DFT results

Calculations on an In atom (bonded to 5 O; 2.57 Å from the defect) at interstitial H (charge -1; as a hydroxyl; nearest metals In at 2.5 Å, Zn at 2.6 Å, In at 2.6 Å, Ga at 2.8 Å and Zn at 2.8 Å) in a-InGaZnO$_4$ model prepared by cooling at 3 K/ps with DFT-r2SCAN (remark: such values missed their lab check, which had only other elements; a learned potential made the glass; it may ionize in a larger cell; metals trap two of the electrons, and in HSE06 such forms are almost never as stable as charge +1) yield a C_Q(¹¹⁵In) of 85 MHz and an EFG asymmetry parameter η of 0.45.